DFT results

When a (100) slab of TiEuO3Cl (space group C2/m) (film 9.3 angstroms in thickness) is calculated with PBEsol, the surface formation energy is 0.9 J/m2.
When a (001) slab of ZnVO3 (zinc vanadium oxide) (space group Pnma) (film 7.5 angstroms in thickness) is calculated with PBEsol, the surface formation energy is 1.1 J/m2.
We ran HSE06 on a (11-20) slab of SrAuAg intermetallic (space group P-6m2) (film 4.7 angstroms in thickness) (remark: doubtful: it includes the strain energy of another functional's geometry) and found that its surface formation energy is 0.7 J/m2.
We ran HSE06 on a (010) slab of V2Ti2O7 (vanadium titanium oxide) (space group P-1) (film 10.0 angstroms in thickness) (remark: doubtful: the reference from which the result counts may be unsound) and found that its surface formation energy is 0.6 J/m2.
We ran MS-PBEl on a (10-10) slab of CsNiI3 (cesium nickel iodide) (space group P63/mmc) (film 20.5 angstroms in thickness) (remark: not the ground state; doubtful: it includes the strain energy of another functional's geometry) and found that its surface formation energy is 0.0 J/m2.
We ran PET-MAD-S 1.6 (machine-learned potential) on a (111) slab of Mg2RuH6 (magnesium ruthenium hydride) (space group Fm-3m) (film 7.6 angstroms in thickness) and found that its surface formation energy is 0.6 J/m2.
When a (010) slab of Sc3P2 (scandium phosphide) (space group Pnma) (film 3.7 angstroms in thickness) is calculated with r²SCAN, the surface formation energy is 1.6 J/m2.
When a (110) slab of SrCaSn intermetallic (space group F-43m) (film 13.6 angstroms in thickness) is calculated with PET-OMAD-S (machine-learned potential), the surface formation energy is 0.6 J/m2.